Relaxed structures from a DFT study of an O vacancy near the interface of amorphous La2O3 on amorphous SiO2

They can include metastable forms and reference structures, such as a clean host or a free molecule. Learned potentials proposed many of the starting structures, and made any amorphous part.

A periodic cell (La72O247Si70, charge +1, net moment 1 μB), relaxed in HSE06:
389
Lattice="11 11 0 -11 11 0 0 0 26.0342" pbc="T T T"
La 4.853 10.684 0.039
O 4.583 16.811 0.025
Si 1.393 3.93 0.052
La -6.165 10.489 0.082
Si 1.363 14.851 0.084
O 4.828 6.133 0.183
O -5.353 8.169 0.232
O 0.899 19.132 0.329
O 0.981 8.231 0.362
La -9.716 11.855 0.393
O 7.331 10.809 0.474
La 1.271 11.858 0.509
O -3.629 10.794 0.614
La -2.246 3.049 0.785
O 0.157 3.234 0.829
O 2.787 3.481 0.824
O 9.915 11.363 0.813
La -2.328 13.932 0.822
La -0.705 6.527 0.909
O -1.065 11.367 0.851
O 0.102 14.239 0.894
O 2.729 14.321 0.853
La -0.682 17.361 0.93
O -8.066 10.459 1.084
O 3.044 10.553 1.089
La 2.791 18.038 1.38
La 2.766 7.014 1.464
O -4.886 14.331 1.541
O 6.09 14.327 1.537
O -2.175 4.957 2.223
O -2.217 15.905 2.215
O -5.697 10.614 2.449
O 5.418 10.645 2.387
O -1.603 8.223 2.528
La -3.843 9.022 2.5
O -1.529 19.135 2.531
O 0.871 6.199 2.609
La 7.326 9.069 2.592
O 0.92 17.1 2.597
La -4.524 5.379 2.77
O 8.607 13.053 2.844
O -9.735 11.999 2.862
O -2.455 13.011 2.885
La -4.519 16.354 2.861
O 4.109 16.726 2.915
O 4.089 5.682 2.966
O 1.243 11.815 2.956
O 2.93 8.354 3.338
La -0.988 11.007 3.322
La 10.116 11.115 3.296
La 2.733 14.86 3.346
La 2.692 3.814 3.356
O -8.234 8.281 3.362
La 6.331 12.645 3.395
La -7.975 10.605 3.468
La 3.194 10.655 3.472
La -4.711 12.534 3.465
O -4.651 7.494 4.045
O 6.373 7.535 4.007
O -6.967 13.227 4.113
O 4.031 13.18 4.077
La 0.174 18.557 4.193
La -1.466 3.865 4.287
La -0.041 7.481 4.282
La -1.401 14.878 4.251
O 8.007 10.195 4.426
O -3.159 10.255 4.364
O -4.091 4.095 4.502
O -4.042 15.119 4.612
O 0.48 20.843 4.746
O 0.943 3.679 4.903
La -7.002 7.119 4.944
O 0.12 9.691 4.936
O 0.982 14.651 4.856
La 3.957 7.124 4.97
O -0.895 12.629 5.047
O -0.889 1.627 5.071
O 3.531 4.893 5.639
O 3.56 15.891 5.581
O -0.999 16.778 5.631
O -1.142 5.788 5.651
O 6.415 12.515 5.681
La 1.238 1.554 5.825
O -4.667 12.469 5.764
La 1.228 12.523 5.774
O 1.72 7.314 6.017
O 2.914 10.691 5.965
O -7.998 10.768 5.988
O 1.782 18.327 6.048
La -3.665 8.546 6.107
La 7.324 8.505 6.145
La -5.683 14.498 6.219
La 5.335 14.49 6.192
La 8.462 11.945 6.517
La -2.546 11.97 6.483
La 1.421 5.121 6.801
La 1.41 16.114 6.756
O -5.808 8.182 6.86
O 5.166 8.159 6.872
La 1.262 9.404 7.017
La 1.351 20.433 6.992
O -2.288 3.084 7.568
O 7.279 10.275 7.633
O 10.535 10.898 7.623
O -2.284 14.055 7.579
O -3.681 10.308 7.65
La -6.181 10.574 7.703
O -0.447 11.067 7.719
O 1.461 13.764 7.715
O 1.415 2.767 7.772
La -2.255 5.601 7.806
O -2.251 7.897 7.831
La 4.779 10.496 7.754
La -2.226 16.547 7.769
O -2.312 18.835 7.863
O -4.749 4.916 8.052
O -4.754 15.914 8.07
O -6.036 13.023 8.298
O 4.98 13.002 8.255
O -0.116 5.273 8.631
O -0.107 16.212 8.594
O 2.741 9.848 8.668
O -8.235 9.944 8.668
O 2.884 5.408 8.844
O 2.886 16.399 8.819
La -6.204 6.797 9.048
La 4.815 6.776 9.072
La 9.278 9.7 9.168
La -1.727 9.778 9.173
La -0.456 13.808 9.197
La 6.986 13.913 9.239
La -0.493 2.916 9.27
La -4.003 13.918 9.261
La -7.871 13.948 9.401
La 3.138 13.944 9.358
O -5.863 9.145 9.814
O 5.134 9.14 9.809
O -2.136 12.343 10.037
O 8.869 12.347 9.998
O -2.441 4.471 10.132
O -2.452 15.489 10.115
La 1.148 17.076 10.425
La 1.17 6.114 10.464
O 0.081 8.528 10.518
O -0.007 19.457 10.483
O 1.136 14.67 10.715
O 1.146 3.703 10.761
La -8.09 9.847 10.881
La 2.824 9.81 10.891
O -8.353 12.237 10.934
O 2.61 12.212 10.877
O -4.878 6.562 11.075
O 6.118 6.581 11.108
O 3.192 7.262 11.134
O 3.185 18.257 11.09
O -2.528 9.811 11.417
O 8.458 9.813 11.412
O 6.501 13.373 11.545
O -6.844 14.809 11.527
O 4.153 14.785 11.49
O -4.49 13.404 11.563
La -4.629 8.833 11.674
La 6.347 8.851 11.689
La -3.002 5.326 12.113
La -2.979 16.337 12.099
La -2.489 12.141 12.222
La 8.522 12.133 12.189
O -6.115 10.545 12.427
O 4.804 10.512 12.439
Si 5.363 14.148 12.382
Si -5.624 14.176 12.407
La 1.982 13.583 12.547
La 2 2.604 12.594
La -0.737 8.74 12.649
O -0.325 17.24 12.633
La -0.739 19.723 12.633
O -0.302 6.269 12.652
La 4.236 17.078 12.747
La 4.254 6.097 12.797
O 0.015 1.474 12.968
O -9.447 9.682 13.025
O 0.013 12.463 13.008
O 1.534 9.689 13.074
O 5.983 15.422 13.149
O -2.174 3.363 13.22
O 1.97 5.059 13.233
O -2.156 14.367 13.213
O -4.999 15.448 13.172
O 1.961 16.047 13.181
O -2.822 7.559 13.327
O -2.812 18.568 13.343
O -6.386 13.088 13.393
O 4.582 13.069 13.363
Si -6.248 11.482 13.709
Si 4.71 11.467 13.709
Si 0.587 5.624 13.845
O -5.319 7.656 13.844
Si 0.587 16.608 13.816
O 5.695 7.694 13.884
O -1.503 10.693 13.985
O 9.516 10.693 13.952
Si -0.395 0.786 14.389
O -7.667 11.191 14.442
Si -0.413 11.785 14.428
Si -8.952 10.186 14.461
Si 2.027 10.194 14.511
O 3.307 11.205 14.484
Si -3.875 7.708 14.56
Si 7.146 7.744 14.583
O -4.904 11.338 14.638
O 6.066 11.329 14.617
O -0.221 15.462 14.647
Si -1.545 3.483 14.691
O -0.247 4.478 14.651
Si -1.538 14.493 14.687
O 0.949 6.813 14.949
O 0.96 17.812 14.899
O -10.124 11.095 15.158
O 0.848 11.092 15.211
O -1.047 2.034 15.251
O -8.494 8.887 15.33
O -3.667 9.117 15.34
O 7.385 9.166 15.339
O -1.079 13.04 15.275
O 3.533 6.373 15.431
O 2.487 8.896 15.381
O 3.538 17.357 15.399
O -2.7 15.139 15.636
O -2.708 4.085 15.671
O -3.569 6.566 15.674
O -3.559 17.621 15.721
Si 2.235 18.356 15.725
Si 2.225 7.362 15.768
Si -4.28 10.492 15.884
Si 6.73 10.527 15.871
O -5.327 15.794 16.177
O 5.661 15.758 16.175
Si -3.74 5.124 16.355
Si -3.727 16.157 16.354
Si 4.267 5.447 16.606
O 7.84 11.446 16.61
Si 4.248 16.415 16.577
O -3.128 11.32 16.662
O -5.503 10.221 16.904
O 5.537 10.203 16.911
O 3.127 15.298 16.919
O 3.163 4.327 16.987
O 2.098 18.333 17.339
O 2.104 7.326 17.386
O 1 2.947 17.741
O 1.041 13.81 17.711
O 4.48 17.399 17.839
O -3.374 5.16 17.947
O 4.517 6.448 17.851
O -3.352 16.135 17.944
Si -2.656 12.103 17.986
Si 8.338 12.172 17.959
O -1.059 1.378 18.062
O -1.048 12.266 18.116
O -3.351 13.56 18.056
Si 2.415 3.563 18.198
O 7.603 13.598 18.17
Si 2.406 14.542 18.153
Si 3.363 7.448 18.415
Si -5.798 9.872 18.444
Si 5.205 9.891 18.449
Si 3.34 18.423 18.391
O -7.068 8.899 18.512
O 3.917 8.94 18.517
O -7.585 13.38 18.64
O 3.466 13.444 18.659
Si -0.188 13.499 18.722
Si -0.216 2.577 18.75
O -1.162 14.794 18.808
Si -2.78 14.885 18.798
O -1.217 3.845 18.928
Si -2.836 3.948 18.878
O -4.47 9.163 19.088
O 6.498 9.177 19.156
O -6.169 11.225 19.25
O 4.844 11.273 19.205
O 7.946 11.316 19.248
O -3.134 11.357 19.327
O 1.939 15.567 19.327
O 2.017 4.563 19.419
Si -7.224 12.307 19.787
Si 3.798 12.339 19.781
O 2.866 17.941 19.831
O 2.935 6.957 19.868
Si -3.395 9.944 20.022
Si 7.548 10.02 20.069
O 0.394 2.183 20.207
O 0.397 13.171 20.209
O -1.951 9.241 20.274
O -8.557 11.546 20.292
O 2.464 11.561 20.257
O -3.263 14.899 20.336
O -3.366 4.074 20.401
O 8.909 9.29 20.547
Si 2.462 16.538 20.506
Si 2.564 5.556 20.565
O -6.567 13.168 20.997
O 4.426 13.166 21.031
O 3.881 4.829 21.137
Si -9.873 12.043 21.108
Si 1.14 12.016 21.081
O 3.769 15.8 21.094
O 0.325 8.219 21.245
O 0.089 10.808 21.178
Si -0.732 9.438 21.345
O 6.636 10.525 21.31
O 0.251 19.255 21.254
O 0.05 21.862 21.264
O -4.177 10.194 21.407
Si -0.782 20.491 21.535
O 1.412 16.943 21.681
O 1.554 5.979 21.769
Si -6.516 14.53 21.857
Si 4.387 14.545 21.871
Si -3.447 14.685 21.91
Si -3.556 3.849 21.981
Si 1.266 18.477 22.247
O 2.792 19.078 22.244
Si 1.366 7.526 22.272
O 2.869 8.196 22.253
O -5.012 14.874 22.262
O 5.866 14.923 22.35
O 1.68 12.54 22.521
O -9.299 12.617 22.517
O -3.019 13.221 22.481
O 7.985 13.395 22.491
O -2.609 15.807 22.713
O -2.849 5.014 22.825
O -1.429 9.461 22.791
Si 6.28 10.262 22.822
Si -4.722 10.042 22.885
O -6.277 9.645 23.054
O 4.793 9.732 23.171
O -7.336 14.307 23.243
O 3.526 14.326 23.23
O 7.349 9.184 23.341
Si -7.196 8.361 23.447
Si 3.887 8.416 23.461
O 4.901 7.179 23.72
O -3.835 8.951 23.677
O -4.651 11.461 23.656
O 6.351 11.629 23.674
O -6.172 7.178 23.826
O 0.893 7.787 23.791
Si -8.465 13.222 23.775
Si 2.482 13.175 23.784
O 0.759 18.707 23.762
Si -2.249 8.701 23.927
Si -3.481 12.577 23.907
Si 7.567 12.712 23.908
O -1.952 7.135 23.969
O -2.316 18.039 24.079
Si -2.716 16.453 24.182
Si -2.685 5.715 24.27
Si 7.984 8.389 24.567
O -2.225 11.822 24.615
O 8.809 11.876 24.552
O -4.324 16.473 24.602
O 1.45 3.061 24.653
O -10.158 10.286 24.75
O 1.374 13.937 24.703
O -8.034 8.688 24.808
O 1.039 10.354 24.763
O -7.646 12.308 24.82
O 3.413 12.329 24.805
O 3.12 8.674 24.877
O -4.064 13.636 24.941
Si 1.255 19.778 24.942
O -4.123 6.057 24.974
Si 5.717 6.704 25.04
Si 1.396 8.841 24.98
O 7.023 13.774 24.959
O -1.811 4.954 25.346
Si -5.49 6.885 25.291
O -1.862 15.826 25.343
O -1.867 9.279 25.385
O 9.046 9.267 25.373
O 6.689 7.958 25.544
La 4.873 14.57 25.722
Si 8.794 10.832 25.841
La -6.069 14.623 25.765
Si -2.203 10.793 25.914
O 1.367 16.423 25.942
O 1.342 5.508 25.951

A periodic cell (La72O247Si70), relaxed in HSE06:
389
Lattice="11 11 0 -11 11 0 0 0 26.0342" pbc="T T T"
O 4.713 5.773 0.039
Si 1.384 3.909 0.119
La -6.055 10.456 0.1
La 4.946 10.492 0.053
Si 1.377 14.925 0.069
O 5.688 8.175 0.249
O -5.28 8.127 0.264
O 0.996 8.202 0.344
O 1.015 19.249 0.35
O 7.509 10.648 0.469
La -9.628 11.891 0.5
La 1.364 11.904 0.476
O -3.553 10.81 0.608
La -2.249 3.023 0.761
O -0.986 11.418 0.833
O 10.026 11.371 0.783
La -2.252 14.074 0.752
O 2.736 14.375 0.843
O 2.745 3.352 0.878
La -0.639 6.472 0.91
O 0.128 14.306 0.886
La -0.64 17.511 0.889
O 0.132 3.318 0.952
O -7.938 10.515 1.113
O 3.062 10.547 1.094
La 2.859 7.044 1.397
La 2.841 18.054 1.403
O -4.869 14.298 1.544
O 6.101 14.319 1.548
O -2.184 4.959 2.197
O -2.182 16.001 2.174
O -5.578 10.605 2.449
O 5.457 10.665 2.395
O -1.515 8.193 2.518
La -3.729 9.003 2.503
La 7.258 9.027 2.476
O -1.489 19.283 2.506
O 0.946 6.182 2.604
O 0.935 17.183 2.58
La -4.5 5.352 2.791
O 8.613 13.03 2.807
O -2.361 13.086 2.817
La -4.517 16.357 2.768
O 4.119 5.71 2.934
O 4.131 16.727 2.93
O -9.691 11.918 2.966
O 1.32 11.94 2.96
O 2.919 8.344 3.341
La 10.073 11.034 3.266
La -0.91 11.077 3.287
La 2.747 14.855 3.329
La 2.747 3.836 3.357
O -8.147 8.333 3.377
La -4.611 12.588 3.39
La 6.365 12.614 3.418
La -7.817 10.637 3.486
La 3.195 10.646 3.451
O -4.605 7.501 4.045
O 6.392 7.506 4.014
O -6.892 13.227 4.091
O 4.065 13.235 4.112
La -1.383 3.874 4.209
La 0.095 7.532 4.229
La -1.397 14.9 4.212
La 0.13 18.551 4.221
O -3.028 10.237 4.367
O 7.949 10.239 4.374
O -4.038 4.074 4.532
O -4.025 15.114 4.529
O 0.327 9.782 4.835
O 0.992 14.69 4.843
O 0.982 3.656 4.867
La 4.008 7.122 4.946
O 0.314 20.793 4.864
O -0.899 1.632 5.025
La -6.99 7.128 4.954
O -0.869 12.652 5.04
O 3.562 4.888 5.601
O -1.031 5.771 5.62
O 3.565 15.905 5.602
O -1.02 16.797 5.62
O -4.581 12.491 5.7
La 1.275 12.55 5.727
O 6.369 12.473 5.73
La 1.221 1.514 5.763
O 1.776 7.326 6.031
O -8.016 10.735 5.992
O 2.994 10.742 5.969
O 1.778 18.334 6.045
La -3.651 8.545 6.095
La 7.356 8.536 6.074
La -5.646 14.476 6.156
La 5.334 14.481 6.18
La -2.507 11.959 6.482
La 8.466 11.956 6.47
La 1.429 5.113 6.755
O 5.206 8.18 6.849
La 1.427 16.123 6.752
O -5.8 8.182 6.869
La 1.325 9.435 6.984
La 1.317 20.424 7.013
O -2.281 3.065 7.573
O -3.683 10.299 7.637
O 7.32 10.291 7.633
O -2.274 14.074 7.568
O 1.451 2.757 7.723
La -6.184 10.532 7.729
La 4.823 10.536 7.706
O -0.455 10.969 7.681
O 10.551 11.009 7.682
O 1.456 13.764 7.708
La -2.22 16.582 7.75
La -2.223 5.568 7.751
O -2.265 7.861 7.809
O -2.25 18.873 7.803
O -4.741 4.926 8.053
O -4.734 15.93 8.051
O -6.012 13.017 8.26
O 4.981 13.019 8.272
O -0.106 5.229 8.593
O -0.101 16.237 8.591
O -8.229 9.882 8.675
O 2.777 9.891 8.656
O 2.893 5.402 8.827
O 2.897 16.405 8.829
La -6.179 6.784 9.044
La 4.821 6.782 9.037
La 9.266 9.742 9.148
La -0.462 2.839 9.198
La -1.729 9.727 9.154
La -3.998 13.933 9.228
La -0.461 13.853 9.195
La 6.999 13.928 9.239
La -7.857 13.946 9.352
La 3.137 13.942 9.356
O -5.85 9.14 9.819
O 5.149 9.129 9.806
O 8.874 12.345 10.015
O -2.118 12.351 10.011
O -2.448 4.49 10.126
O -2.436 15.489 10.117
La 1.154 6.085 10.427
La 1.158 17.09 10.425
O 0.023 8.466 10.495
O 0.029 19.476 10.488
O 1.141 3.676 10.717
O 1.139 14.681 10.72
La -8.119 9.821 10.884
La 2.874 9.816 10.868
O -8.36 12.219 10.888
O 2.624 12.216 10.886
O -4.878 6.569 11.098
O 6.117 6.564 11.091
O 3.182 7.256 11.112
O 3.187 18.257 11.117
O -2.538 9.81 11.408
O 8.459 9.804 11.401
O -4.491 13.398 11.54
O 6.498 13.373 11.543
O -6.849 14.796 11.502
O 4.15 14.786 11.502
La -4.639 8.838 11.693
La 6.356 8.832 11.68
La -2.986 5.335 12.103
La -2.988 16.323 12.097
La -2.477 12.142 12.187
La 8.516 12.137 12.19
O -6.152 10.524 12.446
O 4.826 10.513 12.427
Si 5.366 14.149 12.386
Si -5.63 14.162 12.384
La 1.991 2.585 12.545
La 1.987 13.582 12.547
O -0.338 6.244 12.643
La -0.747 8.727 12.632
O -0.325 17.24 12.628
La -0.746 19.722 12.621
La 4.237 6.08 12.764
La 4.242 17.076 12.764
O 0.013 1.466 12.989
O -9.473 9.687 13.036
O 1.53 9.669 13.034
O 0.015 12.454 12.994
O -2.183 3.362 13.219
O 1.944 5.043 13.201
O -2.177 14.358 13.234
O -5.012 15.433 13.158
O 5.989 15.421 13.153
O 1.953 16.035 13.207
O -2.827 18.558 13.34
O -2.828 7.591 13.369
O -6.398 13.077 13.37
O 4.592 13.064 13.37
Si -6.282 11.477 13.715
Si 4.708 11.459 13.702
Si 0.566 5.606 13.828
Si 0.574 16.608 13.821
O -5.327 7.668 13.875
O 5.674 7.665 13.873
O -1.518 10.695 13.968
O 9.495 10.688 13.954
Si -0.416 0.778 14.402
O -7.709 11.215 14.445
O 3.292 11.192 14.45
Si -0.415 11.773 14.411
Si -8.979 10.19 14.473
Si 2.022 10.166 14.473
Si -3.887 7.731 14.598
Si 7.124 7.712 14.576
O 6.041 11.302 14.636
Si -1.561 3.48 14.693
O -0.257 4.467 14.656
O -4.959 11.332 14.666
Si -1.55 14.482 14.705
O -0.256 15.482 14.659
O 0.939 6.8 14.925
O 0.947 17.819 14.899
O -10.158 11.076 15.184
O 0.84 11.05 15.185
O -1.079 2.027 15.257
O -8.498 8.891 15.331
O 2.506 8.861 15.327
O -1.051 13.034 15.271
O 3.503 6.306 15.437
O -3.704 9.137 15.405
O 7.349 9.127 15.354
O 3.525 17.359 15.409
O -2.724 4.095 15.666
O -3.583 6.583 15.71
Si 2.22 7.336 15.744
O -2.713 15.089 15.684
O -3.58 17.571 15.697
Si 2.222 18.36 15.725
Si -4.302 10.531 15.921
Si 6.697 10.49 15.886
O -5.349 15.754 16.203
O 5.646 15.765 16.188
Si -3.752 5.128 16.365
Si -3.748 16.125 16.37
Si 4.241 5.404 16.628
O -3.147 11.418 16.633
O 7.807 11.405 16.626
Si 4.234 16.425 16.592
O 5.506 10.173 16.93
O -5.482 10.302 17.002
O 3.109 15.319 16.954
O 3.158 4.277 17.056
O 2.079 18.337 17.338
O 2.088 7.338 17.36
O 0.969 13.916 17.737
O 0.972 2.889 17.784
O 4.49 6.44 17.846
O 4.467 17.415 17.849
O -1.092 1.333 18.049
O -3.382 5.137 17.956
Si 8.305 12.139 17.969
Si -2.691 12.151 17.993
O -3.386 16.152 17.964
O -1.088 12.342 18.121
O -3.415 13.587 18.171
O 7.576 13.571 18.174
Si 2.375 14.565 18.182
Si 2.382 3.51 18.252
Si 3.334 7.438 18.408
Si 3.321 18.439 18.388
O -7.089 8.913 18.491
O 3.898 8.924 18.55
Si -5.815 9.884 18.516
Si 5.186 9.877 18.476
O 3.399 13.41 18.634
O -7.656 13.306 18.718
Si -0.255 2.512 18.775
Si -0.237 13.561 18.764
O -1.24 3.794 18.945
Si -2.857 3.918 18.887
O -1.235 14.831 18.93
Si -2.855 14.933 18.89
O -4.51 9.141 19.171
O 6.483 9.164 19.177
O 4.828 11.268 19.22
O -3.145 11.315 19.281
O 7.926 11.296 19.271
O -6.232 11.185 19.383
O 1.96 15.572 19.391
O 1.959 4.511 19.463
O 2.87 6.928 19.84
Si 3.78 12.344 19.782
O 2.844 17.974 19.831
Si -7.322 12.249 19.892
Si -3.375 9.929 20.031
Si 7.551 9.989 20.087
O 0.293 2.069 20.242
O 0.39 13.19 20.218
O -1.928 9.223 20.25
O 2.458 11.569 20.292
O -3.386 4.058 20.407
O -8.657 11.471 20.387
O -3.383 15.038 20.412
O 8.924 9.258 20.54
Si 2.502 16.571 20.538
Si 2.529 5.537 20.57
O 4.428 13.216 20.989
O 3.874 4.828 21.105
Si 1.124 12.035 21.094
O -6.691 13.139 21.094
O 3.844 15.865 21.083
O 0.378 8.241 21.219
O 0.071 10.827 21.168
Si -9.978 11.977 21.206
Si -0.709 9.432 21.326
O 0.288 19.265 21.302
O -4.076 10.254 21.439
O 6.688 10.47 21.362
O -0.069 21.822 21.507
Si -0.845 20.393 21.636
O 1.491 16.982 21.746
O 1.534 5.971 21.779
Si -6.619 14.532 21.904
Si 4.404 14.577 21.857
Si -3.55 3.844 21.993
Si -3.546 14.812 21.998
O -8.12 8.125 22.249
Si 1.391 7.529 22.27
O 2.917 8.139 22.261
Si 1.352 18.529 22.279
O -5.121 14.817 22.378
O 5.878 14.919 22.375
O 1.642 12.575 22.531
O -2.967 13.373 22.506
O 7.981 13.386 22.494
O 1.614 1.623 22.568
O -2.83 5.018 22.816
O -1.413 9.437 22.766
O -2.871 16.014 22.808
Si -4.655 10.132 22.906
Si 6.355 10.174 22.883
O -6.206 9.712 23.041
O 4.846 9.685 23.182
O -7.512 14.396 23.249
O 3.506 14.367 23.185
Si -7.091 8.408 23.443
O 7.403 9.098 23.441
Si 3.919 8.384 23.488
O -4.598 11.568 23.649
Si -1.994 19.769 23.629
O -3.798 9.049 23.738
O 6.415 11.562 23.712
O -6.065 7.227 23.813
O 4.921 7.179 23.843
O 0.874 7.815 23.768
Si -8.542 13.232 23.812
Si 2.472 13.225 23.77
O -1.87 18.17 23.781
O 0.873 18.831 23.792
Si -2.217 8.73 23.945
Si -3.42 12.679 23.912
Si 7.578 12.701 23.918
O -1.978 7.154 23.997
Si -2.599 16.78 24.207
Si -2.664 5.705 24.273
O -2.177 11.895 24.611
O 8.859 11.948 24.575
O 1.36 2.999 24.743
O 1.38 14.021 24.685
O -7.894 8.728 24.827
O 3.083 8.704 24.849
O -9.945 10.401 24.751
O 1.008 10.37 24.781
O -7.607 12.378 24.811
O 3.391 12.375 24.786
O -3.989 13.751 24.942
O -4.102 6.001 24.994
Si 1.383 8.856 24.972
O 7.008 13.762 24.954
O -3.977 17.177 24.988
Si 1.408 19.886 24.971
O 9.386 9.389 25.081
O -1.761 4.934 25.315
Si -5.451 6.863 25.297
Si 5.603 6.881 25.314
O -1.717 16.002 25.268
O -1.785 9.335 25.372
La -6.124 14.491 25.744
La 4.873 14.534 25.73
Si 8.936 10.799 25.786
Si -2.128 10.848 25.902
O 1.396 16.5 25.945
O 1.424 5.48 25.969
O 4.57 16.806 26.015
